Simulation summary

When Ir1 Ta7 [Im-3m] is calculated with HSE (remark: without LO-TO splitting), the top zone-centre optical mode is 192 cm^-1. We ran PET-MAD-S 1.6 (machine-learned potential) on Br1 F2 I3 K2 [I4mm] (remark: without LO-TO splitting) and found that its top zone-centre optical mode is 287 cm^-1.